* OH-terminated amorphous SiO2 (4.1 OH nm⁻²), reaction O-H* + MoOCl4 → O-MoOCl3* + HCl at a full inhibitor layer of (dimethylamino)trimethylsilane (bound by SiMe3(NMe2) + H* → SiC3H9* + C2H7N; 2.8 per nm²), cell footprint 1.45 nm²: rev-vdW-DF2//r2SCAN+rVV10 (remark: not checked against measurements; one patch of a glass that a learned potential made; the slab has a lower form) transition-state energy (relative to the separated reactants) 1.92 eV, activation barrier (from the adsorbed state) 2.37 eV, shift of the transition-state energy by the inhibitor (inhibited less uninhibited surface, each at its best site) 2.20 eV, reaction energy (from the separated reactants to the adsorbed products) 0.78 eV, reaction energy (from the separated reactants to the separated products) 1.03 eV